DFT results

r2SCAN+rVV10 run on shorted metal-ferroelectric-metal structure of Pca2_1 ZrO2(001) with Hf(0001) as top and bottom electrodes, 8-cation-plane film, Hf (hcp) strained to match, abrupt contacts, single-domain state, P vs. cubic fluorite (remark: the same calculation in HSE06 missed its lab check) finished: electron Schottky barrier height with polarization pointing away from the interface = 0.68 eV, n-type SBH (polarization into the interface) = 0.53 eV, Φp (P pointing away from the interface) = 3.71 eV, hole barrier height for polarization directed toward the interface = 3.86 eV
PBEsol on r2SCAN+rVV10 geometries run on wurtzite-phase Al0.67Sc0.33N(0001) layer between two platinum (111) contacts held at the same potential, thickness 8 cation planes, zigzag-ordered alloy, fcc Pt electrode strained to the film, abrupt single-domain model, top-interface electrode layer adjacent to the film made entirely of Ta, polarization oriented toward the top interface (remark: the same calculation in HSE06 missed its lab check; an electrode reconstructed) finished: electron Schottky barrier height with polarization pointing away from the interface = 1.56 eV, n-type SBH (polarization into the interface) = 1.51 eV, Φp (P pointing away from the interface) = 1.24 eV, hole barrier height for polarization directed toward the interface = 1.30 eV
PBEsol on r2SCAN+rVV10 geometries run on TiN/ZnO/TiN stack in short circuit ((0001)-oriented wurtzite film, N-terminated (111) electrodes), thickness 8 cation planes, NaCl-type TiN strained to the film, monodomain (remark: the same calculation in HSE06 missed its lab check; an electrode reconstructed; an interface reacted; a band edge may be pinned at the Fermi level) finished: electron Schottky barrier height with polarization pointing away from the interface = 0.35 eV, n-type SBH (polarization into the interface) = 0.04 eV, Φp (P pointing away from the interface) = 0.37 eV, hole barrier height for polarization directed toward the interface = 0.67 eV
PBEsol with a finer k-mesh on r2SCAN+rVV10 geometries run on a shorted capacitor of wurtzite Al0.67Sc0.33N (0001) between Ti-ended TiN(111) electrodes, 8 cation planes thick, ordered alloy with zigzag chains of the rarer cation, rock-salt TiN strained to fit the film, abrupt single-domain model, with Ta in place of the metal of the electrode's first plane at its top interface, polarized away from the top interface (remark: the same calculation in HSE06 missed its lab check; the electrode is strained by up to 5.6%; an electrode reconstructed) finished: electron Schottky barrier height with polarization pointing away from the interface = 0.55 eV, n-type SBH (polarization into the interface) = 1.45 eV, Φp (P pointing away from the interface) = 2.35 eV, hole barrier height for polarization directed toward the interface = 1.45 eV
HSE06 band edges on the r2SCAN+rVV10 line-up run on short-circuited TiN(111)/Pca2_1-Hf0.5Zr0.5O2(001)/TiN(111) heterostructure with each electrode terminated by its Ti plane, t = 8 cation planes, cation-ordered alloy, rock-salt TiN strained to lattice-match the film, sharp single-domain model, P measured from the cubic fluorite phase, Mo substituted for the electrode metal in its first plane at the top interface, P directed toward the top interface (remark: this method missed its lab check) finished: electron Schottky barrier height with polarization pointing away from the interface = 1.41 eV, n-type SBH (polarization into the interface) = 2.37 eV, Φp (P pointing away from the interface) = 4.38 eV, hole barrier height for polarization directed toward the interface = 3.42 eV
PBEsol on r2SCAN+rVV10 geometries run on a shorted capacitor of tetragonal (P4mm) KNbO3 (001) between Pt(001) electrodes, 16 cation planes thick, ending in NbO2 below and KO above, fcc Pt strained to fit the film, abrupt single-domain model, polarized toward the top interface (remark: the same calculation in HSE06 missed its lab check; a band edge is near the Fermi level in r2SCAN+rVV10, so carriers may spill into the film) finished: electron Schottky barrier height with polarization pointing away from the interface = -0.06 eV, n-type SBH (polarization into the interface) = -0.10 eV, Φp (P pointing away from the interface) = 1.61 eV, hole barrier height for polarization directed toward the interface = 1.65 eV
PBEsol with a finer k-mesh on r2SCAN+rVV10 geometries run on wurtzite-phase AlN(0001) layer between two platinum (111) contacts held at the same potential, 8 cation planes thick, fcc Pt strained to fit the film, abrupt single-domain model, with 2/3 N added for each outermost cation at its top interface, polarized away from the top interface (remark: the same calculation in HSE06 missed its lab check; an electrode reconstructed) finished: electron Schottky barrier height with polarization pointing away from the interface = 3.29 eV, n-type SBH (polarization into the interface) = 3.02 eV, Φp (P pointing away from the interface) = 0.92 eV, hole barrier height for polarization directed toward the interface = 1.19 eV
HSE06 band edges on the r2SCAN+rVV10 line-up run on wurtzite AlN(0001) sandwiched between short-circuited Ru(0001) electrodes, 8 cation planes thick, hcp Ru strained to fit the film, abrupt single-domain model, with 1/3 H added for each outermost cation at its top interface, polarized away from the top interface (remark: this method missed its lab check; sensitive to the k-mesh) finished: electron Schottky barrier height with polarization pointing away from the interface = 3.20 eV, n-type SBH (polarization into the interface) = 3.30 eV, Φp (P pointing away from the interface) = 2.48 eV, hole barrier height for polarization directed toward the interface = 2.37 eV
PBEsol on r2SCAN+rVV10 geometries run on shorted MIM structure with iridium-terminated IrAl(001) plates and a (001)-oriented P4mm KNbO3 insulator, 16 cation planes thick, ending in NbO2 below and KO above, CsCl-type IrAl strained to fit the film, abrupt single-domain model, polarized toward the top interface (remark: the same calculation in HSE06 missed its lab check; the electrode is strained by up to 6.1%; sensitive to the k-mesh; carriers spilled into the film in r2SCAN+rVV10, so barriers and fields reflect a pinned band edge, not the interface) finished: electron Schottky barrier height with polarization pointing away from the interface = 0.04 eV, n-type SBH (polarization into the interface) = -0.33 eV, Φp (P pointing away from the interface) = 1.51 eV, hole barrier height for polarization directed toward the interface = 1.88 eV
r2SCAN+rVV10 run on a shorted capacitor of wurtzite Al0.86B0.14N (0001) between Cu(111) electrodes, 8 cation planes thick, ordered alloy with zigzag chains of the rarer cation, fcc Cu strained to fit the film, abrupt single-domain model (remark: the same calculation in HSE06 missed its lab check; the electrode is strained by up to 6.1%) finished: electron Schottky barrier height with polarization pointing away from the interface = 3.70 eV, n-type SBH (polarization into the interface) = 3.09 eV, Φp (P pointing away from the interface) = 1.41 eV, hole barrier height for polarization directed toward the interface = 2.02 eV
LDA on r2SCAN+rVV10 geometries run on a shorted capacitor of tetragonal (P4mm) PbZr0.5Ti0.5O3 (001) between Ni-ended NiAl(001) electrodes, 16 cation planes thick, ending in (Zr,Ti)O2 below and PbO above, ordered alloy, CsCl-type NiAl strained to fit the film, abrupt single-domain model, polarized away from the top interface (remark: the same calculation in HSE06 missed its lab check; carriers spilled into the film in r2SCAN+rVV10, so barriers and fields reflect a pinned band edge, not the interface) finished: electron Schottky barrier height with polarization pointing away from the interface = 1.37 eV, n-type SBH (polarization into the interface) = -0.22 eV, Φp (P pointing away from the interface) = 0.99 eV, hole barrier height for polarization directed toward the interface = 2.59 eV
PBEsol on r2SCAN+rVV10 geometries run on wurtzite-phase Al0.67Sc0.33N(0001) layer between two tungsten (110) contacts held at the same potential, 8 cation planes thick, ordered alloy with zigzag chains of the rarer cation, bcc W strained to fit the film, abrupt single-domain model, with 1 N added for each outermost cation at its top interface, polarized away from the top interface (remark: the same calculation in HSE06 missed its lab check; an electrode reconstructed) finished: electron Schottky barrier height with polarization pointing away from the interface = 2.01 eV, n-type SBH (polarization into the interface) = 1.05 eV, Φp (P pointing away from the interface) = 0.51 eV, hole barrier height for polarization directed toward the interface = 1.47 eV